DFT results

Crystal & Space group & Case & Functional & Remark & Result \\
\hline
Zr4Te3Se & Pm & - & SevenNet-0 (machine-learned potential) & - & K$_{0}$ 90 GPa \\
ordered Sn$_{0.6}$Si$_{0.2}$Ge$_{0.2}$ & Imma & - & DFT-HSE06 & - & heat of formation 0.12 eV per atom \\
Sc$_{2}$CuGe$_{2}$ & C2/m & - & rev-vdW-DF2 & doubtful: it includes the strain energy of another functional's geometry & heat of formation -0.67 eV per atom \\
ordered Hg$_{0.6}$Zn$_{0.4}$Te & Imm2 & (100) slab, d$_{slab}$ = 4.5 Å & DFT-PBEsol & - & E$_{vac}$ − E$_{CBM}$ 3.50 eV \\
Ga5AlP4As2 & Cm & (010) surface, 5.8 Å film & DFT-HSE06 & - & nearest-neighbor distance averaged over all atoms 2.360 angstrom; vertical distance between the film's topmost and bottommost nuclei 4.454 angstrom; minimum distance between any two atoms 2.325 angstrom \\
CrTiHfN$_{3}$ & P3m1 & - & DFT-PBEsol & not the ground state & near-Fermi-level density of states (DOS, window half-width ≈ 0.2 eV) 0.376 states/eV per atom; spin polarisation in the vicinity of the Fermi level -0.17 %; Hill shear modulus 169.2 GPa; Young's modulus (Voigt–Reuss–Hill average) 422.1 GPa; C$_{11}$ 521.1 GPa; C$_{12}$ 159.2 GPa \\
β-NaFeO2-type magnesium silicon nitride & - & Au substitutional on Si (AuSi), 6.25% Au substitution & r2SCAN+D3(BJ) & - & net μ$_{spin}$ per cell 3 μB; highest spin magnetic moment among all atomic sites 0.761 μB \\
Y$_{3}$Au$_{5}$ & P$\bar{6}$2m & (10$\bar{1}$0) slab, d$_{slab}$ = 12.6 Å & N12 & - & WF 3.18 eV \\